Calculated properties

Task: estimate the rev-vdW-DF2 result for the band of the scissor of PH2 bonded to Si (one mode per cell) at the reacting site after the step PH3(g) → PH2* + H* (at the two atoms of one dimer (bare Si and bare C)) on adsorbate-free Si(001)-(2x1) (computational cell 2.4 nm² in area) (remark: the product may have lower forms).
Answer: ν̃_harm 1043 cm⁻¹

Q: What does GGA-PBEsol give for the band of the bend of OH bonded to Si (mixed with the motion of the slab's own bonds; Si-O stretch of OH bonded to Si; the higher in wavenumber of 2 such; 3 modes per cell) at the reacting site before the step O-H* + Mo(NtBu)2(NMe2)2 → O-Mo(NtBu)2(NMe2)* + HNMe2 on OH-terminated α-cristobalite SiO2(101) with 4.9 single Si-OH groups per nm² (computational cell 1.6 nm² in area) (remark: such values missed their lab check in r2SCAN+rVV10)?
A: The intensity-weighted mean harmonic frequency is 983 cm⁻¹.

Task: estimate the PBEsol at r2SCAN's lattice result for a carbon dopant on a silicon site paired with a carbon dopant on a nitrogen site (C_Si–C_N) in β-Si3N4 (charge +1, C1 symmetry, local vibrational mode: the highest of 4, in a phonon gap) (remark: its lab check passed, but had no case like this; the structure may be metastable in r2SCAN).
Answer: harmonic vibrational frequency (84-site supercell, single k-point) 805 cm⁻¹

Q: What does r²SCAN give for the hydrogen interstitial paired with a tantalum dopant on a hafnium site (H_i–Ta_Hf) in m-HfO2 (charge 0, C1 symmetry, local vibrational mode: the highest of 3, mainly a stretch of Ta-H)?
A: The ν_harm is 1936 cm⁻¹ and the ω_harm (defect H → D) is 1376 cm⁻¹.